Simulation summary

Crystal & Symmetry & System & Theory & Result \\
\hline
HfAg & P4/nmm & - & DFT (PBEsol) & volume 18.7 Å³ per atom \\
C$_4$H$_8$N$_2$O$_2$Se & P-1 & uniaxial [010] strain of -1.5% & HSE06+D3 & lattice constant a 5.959 Å; lattice constant b 7.024 Å; lattice constant c 8.648 Å; density 1.936 g/cm³; mean distance to the nearest neighbour 1.168 Å; shortest distance from Se to its first shell of neighbours 1.889 Å \\